DFT results

formula, symmetry, case, theory, γ_surf [J/m2]
Br18Cs6GaPb5, #2, (-212) face, r2SCAN+rVV10, 0.2